Q: What does r²SCAN give for the yttrium rhodium germanide Y$_3$Rh$_2$Ge in Pnma?
A: The theoretical density is 6.88 g cm⁻³, the decomposition energy ΔE$_d$ (compound minus competing phases) is 66 meV/atom, the cohesive energy is 5.39 eV atom⁻¹ and the DOS at E$_F$ is 0.56 per eV per atom.

Q: What does r²SCAN give for the scandium indium oxide ScIn$_5$O$_4$ in R$\bar{3}$m?
A: The formation energy is -1.69 eV atom⁻¹.

Task: estimate the r²SCAN result for ordered Rb$_{0.5}$Li$_{0.5}$O in C2/m.
Answer: theoretical band gap 3.14 eV

Q: What does r2SCAN+rVV10 give for Co$_2$Sb$_2$Se$_5$ in Pmn2$_1$?
A: The volume per atom is 21.2 Å³ per atom.

Task: estimate the r²SCAN result for the (110) surface plane of ruthenium gallium germanide Ru$_3$GaGe$_2$ in P4/mmm.
Answer: WF 4.77 eV

Q: What does HSE06 fit to orders give for iron(II) molybdate in I4$_1$md (transition: Néel)?
A: The Curie-Weiss temperature from HSE06 energy mapping is -539 K.

Task: estimate the r2SCAN+U result for the iron chromium oxide Fe$_3$CrO$_6$ in Cm.
Answer: stabilisation energy of spiral magnetic order with respect to the lowest-energy collinear order 8.5 meV per magnetic atom, turn angle per unit length of the magnetic spiral 311 ° per nm and spin-spiral wavelength λ 12 Å

Q: What does r²SCAN give for the (310) surface of Mn2SiN3 in Cmc21?
A: The WF is 3.83 eV.